* trigonal francium rubidium bromide (FrRb2Br3) in P-3m1, (10-10) surface plane, 17.1 Å thick layer: SG4 electron affinity 1.66 eV
* tetragonal Ga2BAs3 in I-4m2, (100) surface plane, 7.5 Å thick layer: HISS electron affinity 4.18 eV
* monoclinic tin germanide (Sn3Ge4) in C2/m, (001) surface plane, H-terminated 12.8 Å slab: DFT (r2SCAN) electron affinity 3.88 eV
* tetragonal thorium nitride chloride (ThNCl) in P4/nmm, (101) surface plane, 10.5 Å thick layer: hybrid DFT (HSE06) electron affinity 1.90 eV